formula & symmetry & system & theory & remark & DOS near EF (about ±0.2 eV) [states/eV per atom] \\
\hline
Sr2RuSe4 & I4/mmm & - & SCAN & - & 0.763 \\
PdInF6 & P-1 & -2.4% uniaxial deformation along [100] & DFT (r2SCAN) & doubtful: the average over energy may be far from the value at the Fermi level itself, and can even change the other way & 0.595 \\
NbSn2S3Se3 & R3 & at 6 GPa & DFT (r2SCAN) & doubtful: the average over energy may be far from the value at the Fermi level itself, and can even change the other way & 0.224 \\
KP6 & Pm-3m & - & N12 & doubtful & 0.410 \\